Computed values

Formula, Space group, Case, Functional, "Computed direct gap E_g,dir [eV]"
BeZn3S4, P-43m, -0.8% uniaxial strain along [001], HSEsol, 3.870
anti-Ruddlesden-Popper Ca4Sb2O, I4/mmm, -, evGW0@r2SCAN, 2.497
Sc2YAlN4, "P4mm, tetragonal", lattice fixed to that of Sc2InAlN4, HISS, 1.442
FrBrCl, "C2/m, monoclinic", under 2 GPa, HSE06 hybrid DFT, 3.225
Cd4S2SeTe, "I-4, tetragonal", -, HSE06 hybrid DFT, 1.638
GaAl2PBi2, "Imm2, orthorhombic", lattice fixed to that of GaAl2PSb2, HSE06 hybrid DFT, 0.477
germanium(IV) fluoride, "I-43m, cubic", under 3 GPa, vdW-DF3-opt1, 5.099
In2GaAlSe4, "C2, monoclinic", -, GLLB-SC, 2.561